DFT results

r²SCAN+rVV10 predicts that the etch step (*Si)2(*SiH)Si(CH3) + HCl(g) → (*Si)2SiCl(CH3) + *SiH2 (HCl breaking the Si-Si dimer bond) on H-terminated Si(100)-(2×1) (one H per dimer atom) (1.18 nm² slab model) has a Si-Cl distance at the transition state (a bond that the reaction forms) of 3.20 Å, a Si-H distance at the transition state (a bond that the reaction forms) of 1.72 Å, a Cl-H distance at the transition state (a bond that the reaction breaks) of 1.89 Å, a Si-Si distance at the transition state (a bond that the reaction breaks) of 2.90 Å and a lower bound on the transition state's imaginary frequency of 621 cm-1.